{"compound": "ordered Cd₀.₇₅Zn₀.₂₅S₀.₅Te₀.₅", "space_group": "Pmm2, no. 25", "system": "arsenic at the tellurium position (AsTe) (next to 2 Cd and 2 Zn), 1-in-8 replacement", "method": "DFT-PBEsol", "substitutional energy [eV]": 1.17}
{"compound": "ordered In₀.₂Ga₀.₂Al₀.₆P", "space_group": "P1, no. 1", "system": "germanium at the aluminum position (GeAl) (site 2 of 3), 1-in-12 replacement", "method": "PET-MAD-S 1.6 (machine-learned potential)", "substitutional energy [eV]": 1.48}
{"compound": "In₇As₄Sb₃", "space_group": "R3, no. 146", "system": "silicon at the arsenic position (SiAs) (site 2 of 2), 1-in-8 replacement", "method": "r2SCAN+D4+SOC", "remark": "doubtful: it includes the strain energy of another functional's geometry", "substitutional energy [eV]": 1.59}
{"compound": "Sn2TiO4", "space_group": "P42/mbc", "system": "Mn substituting for Ti, 1 in 4", "method": "DFT-r2SCAN", "remark": "doubtful: it includes the strain energy of another functional's geometry", "substitutional energy [eV]": 4.03}
{"compound": "Sn3PO4F3", "space_group": "P1", "system": "H substituting for O (1-fold site), 1 in 12", "method": "DFT-HSE06", "substitutional energy [eV]": 4.98}
{"compound": "Rh₃BSn", "space_group": "I4/mcm, no. 140", "system": "gallium at the tin position (GaSn), 1-in-6 replacement", "method": "DFT-HSE06", "substitutional energy [eV]": 0.02}
{"compound": "CoNi6Cu", "space_group": "P4/mmm", "system": "Ag substituting for Ni (next to 4 Co and 8 Ni), 1 in 24", "method": "PET-OMat-S (machine-learned potential)", "substitutional energy [eV]": 1.29}
{"compound": "Pd2Si", "space_group": "P31m", "system": "Ga substituting for Pd (11-fold site), 1 in 18", "method": "DFT-r2SCAN", "remark": "doubtful: it includes the strain energy of another functional's geometry", "substitutional energy [eV]": 1.34}
{"compound": "tellurium(IV) oxide", "space_group": "C2/c, no. 15", "system": "iron at the tellurium position (FeTe), 1-in-8 replacement", "method": "DFT-HSE06", "remark": "doubtful: it includes the strain energy of another functional's geometry", "substitutional energy [eV]": 0.88}
{"compound": "ScGeTaO₆", "space_group": "P4₂nm, no. 102", "system": "titanium at the scandium position (TiSc), 1-in-4 replacement", "method": "SCAN+rVV10", "remark": "doubtful: it includes the strain energy of another functional's geometry", "substitutional energy [eV]": 1.49}
{"compound": "chalcopyrite copper gallium selenide", "system": "tellurium at the gallium position (TeGa), 1-in-8 replacement", "method": "PET-OMat-S+D3(BJ) (machine-learned potential)", "substitutional energy [eV]": 2.65}
{"compound": "C15 YbPt₂", "system": "gold at the platinum position (AuPt), 1-in-16 replacement", "method": "rMS-RPBEl", "remark": "doubtful: it includes the strain energy of another functional's geometry", "substitutional energy [eV]": 0.52}